{"compound": "C on Si's site near the interface of SiO2 on 4H-SiC(1-100)", "system": "0.3 Å into the amorphous SiO2 from interface 1, at a site bonded to 1 C + 3 O", "method": "TASK", "remark": "one site in one model; a metastable level in HSE06; includes a wider rearrangement of the stack; involves a charge that breaks a bond of the interface's own; the same calculation in HSE06 missed its lab check", "transition level above valence band of 4H-SiC (-1/-2) [eV]": 2.04}